Computed values

Compound  Space group  Case  Theory  Remark  Result
NbTa3Li2Na2O12  R3  -  r2SCAN+D3(BJ)  doubtful  conduction-band effective mass 1.18 m₀
PtCo2Fe3  P4/mmm  -  DFT-PBE  -  atomic volume 12.3 Å^3/atom
hexagonal diamond elemental silicon  -  (10-10) slab, d_slab = 13.3 Å, hydrogen termination  DFT-PBEsol  doubtful: it includes the strain energy of another functional's geometry  surface formation energy with respect to the bulk and H2 molecules 0.178 J/m²
B1 scandium mononitride  -  (001) slab, t_film = 6.7 Å  DFT (LDA)  doubtful: it includes the strain energy of another functional's geometry  surface formation energy 1.53 J/m²
InBP2  P3m1  -  DFT-PBEsol  -  DOS within ~0.2 eV of EF 0.118 states/eV per atom
ordered Ge0.25Si0.75O2  Immm  -  DFT (LDA)  -  formation energy from the elements -2.79 eV atom⁻¹
β-H2NiO2  -  ultrathin sheet, layer count 1  HSE03  -  maximum spin magnetic moment on a single atom 1.723 Bohr magnetons
carborundum  P6_3/mmc  (10-10) slab, t_film = 7.4 Å  r2SCAN+rVV10  -  DOS within ~0.2 eV of EF 0.370 states/eV per atom
lead zirconate titanate 50/50  Amm2  (010) slab, t_film = 12.0 Å  DFT-PBEsol  -  calculated E_gap 2.37 eV
potassium bismuth disulfide  P4/mmm  (110) slab, t_film = 17.8 Å  DFT-PBEsol  -  valence band maximum below the vacuum level 4.31 eV
HgZn3Cd2Mg2Te8  Cm  -  DFT-r2SCAN  -  atomic volume 32.3 Å^3/atom
PtNiGeSi  P4mm  -  DFT-PBE  -  stiffness matrix element C13 105.4 GPa; stiffness matrix element C33 291.9 GPa; stiffness matrix element C44 61.72 GPa; Poisson's ratio (Hill) 0.348